monoclinic ZnGaInO4 (space group No. 10), W_In-Va_In, Ga and Zn ordered in rows, charge -1, spin 1/2, on the In site with 6 O at a mean 2.19 Å and the In site with 6 O at a mean 2.19 Å, about C1 symmetry, nucleus: W with 6 O at 1.81 to 2.16 Å, part of the defect and with the most spin by HSE (remark: transition-metal guests' couplings missed their lab check; sensitive to the k-mesh; much of the isotropic part may be the PAW potential's error; the PAW potential made test molecules' isotropic parts too large; the orbital term is left out, and may be large; the isotropic part lacks core polarization; in a test radical the isotropic part was over 25% off the all-electron value) -> ¹⁸³W isotropic hyperfine coupling constant -133 MHz